At the HSEsol level, Au4In4Sn3Bi (Pm) shows a density of states within about 0.4 eV of the Fermi level of 0.366 states/eV per atom and an energy of mixing from AuInBi and AuInSn in the R-3m structure of 2.213 meV/atom.
At the r2SCAN level, rhombohedral Ti4N3 (R-3m) shows an energy of formation of -1.76 eV per atom.
According to r2SCAN, Zr substituting for Co in D019 MoCo3 (P63/mmc) (1 in 18) (remark: doubtful) has a substitution energy of 1.28 eV.
At the PBEsol level, a neutral Zr-on-Sn antisite (site 1 of 4) in ZrMn6AlSn5 (P-6m2) (39-atom cell) (remark: doubtful) shows a net spin moment of the cell of 36.12 μB.
According to GW (G₀W₀@r2SCAN), Ga5AlAs5Sb (Cm) has a calculated widest gap near the Fermi level of 1.330 eV and a calculated gap between filled and empty levels of 1.330 eV.
According to r2SCAN, tetragonal Fe4Co3Pd (I41/amd) has a net moment of 2.28 μB per atom.
According to r2SCAN, B incorporated on the C sublattice (site 1 of 4) in monoclinic SnSi7C8 (C2) (1 in 24) has a lattice constant a of 9.966 Å, a lattice constant b of 4.448 Å, a lattice constant c of 8.905 Å, a mean distance from the doped site to its 4 nearest neighbours of 1.970 Å and a change in volume per atom of 1.030 %.
According to TM, monoclinic Sn2BiSbTe5(010) (Cm) (6.2 Å film) has an ionization potential of 4.51 eV.
At the r2SCAN level, monoclinic Sr3V2AsO7 (Cm) (close pair) (remark: doubtful: the reference from which the result counts may be unsound) shows an interaction energy of the pair (negative for attraction) of -2.513 eV.
According to HSE06, MgAg5Bi2Se8 (I-4m2) (far pair) (remark: doubtful: it includes the strain energy of another functional's geometry) has an interaction energy of the pair (negative for attraction) of -0.009 eV.
According to HSE06, S incorporated on the Cl sublattice in rhombohedral CsClF2 (R-3m) (1 in 8) (remark: doubtful: it relaxed to a cell whose proportions differ from the given one's by over 8%) has a substitution energy of 1.20 eV.
According to HSE06, hexagonal Ti3Ni3GeSi2(10-10) (P-62m) (21.0 Å film) (remark: doubtful: it includes the strain energy of another functional's geometry) has a surface energy of 2.82 J/m².